[HSE06 with spin-orbit coupling] tetragonal Tl2HgSnS4 [I-42m, no. 121]: share of the conduction edge's spins on one axis in HSE06 = 50 %, spin splitting at the conduction edge in HSE06 = 1 meV, band gap with spin-orbit coupling in HSE06 = 1.43 eV, spin splitting at the valence edge in HSE06 = 0.000 meV, Rashba coefficient of the conduction edge in HSE06 = 0.08 eV Å, Rashba coefficient of the valence edge in HSE06 = 0.04 eV Å
[DFT-HSE06] rhombohedral TlGeI3 [R3m, no. 160]: theoretical band gap = 1.02 eV
[DFT-PBEsol] hexagonal BaTaNbO6 [P-6, no. 174]: mean linear thermal expansion at 300 K in the full quasi-harmonic approximation by PBEsol = 4.8 10⁻⁶/K, share of the other modes' expansion at 300 K that stiffening modes cancel, by PBEsol = 33 %
[DFT-r2SCAN] ScAl3B8 [P6/mmm]: density = 3.34 g/cm³, energy above competing phases = 27 meV/atom, cohesive energy = 5.63 eV/atom, states at Fermi level = 0.15 per eV per atom
[DFT-r2SCAN] NbBe2B2 [I4/mmm]: theoretical band gap = 0.00 eV
[a learned potential, quasi-harmonic to first order, on a structure that the potential relaxed and DFT didn't] monoclinic calcium tungstate [P2/c, no. 13]: mean linear thermal expansion at 300 K by a learned potential = 13.9 10⁻⁶/K, mean linear thermal expansion from 300 to 1000 K by a learned potential = 15.3 10⁻⁶/K, mean Grüneisen parameter at 300 K by a learned potential = 1.21, thermal pressure coefficient at 300 K by a learned potential = 2.95 MPa/K [lab value: CaWO4 (scheelite, I41/a): linear thermal expansion coefficient 14.1 10⁻⁶/K (polycrystal, 298 to 1123 K, dilatometry); CaWO4 (tetragonal, I41/a): Grüneisen parameter 1.13 (295 K, Hill average of measured adiabatic single-crystal elastic constants)]
[DFT-r2SCAN] LiMnSe2 [P-6m2]: net moment = 1.03 μB per atom
[derived from perturbation theory for the dielectric response (r2SCAN)] NaTlBa2Te4 [I-42m]: largest principal refractive index = 2.91, mean Born charge of Tl = 2.97 e
[DFT-r2SCAN] trigonal NaCaYF6 [P3, no. 143]: net moment = 0.00 μB per atom
[DFT-r2SCAN] YCd2AuSe4 [P-3m1]: theoretical least direct gap = 1.58 eV
[DFT-HSE06] Ca5Sb3H [P63/mcm], no spin: energy of formation = -1.08 eV per atom
[r2SCAN+rVV10] beta-lead orthovanadate: energy of formation = -2.11 eV per atom [lab value: formation enthalpy -2374 kJ/mol (298 K)]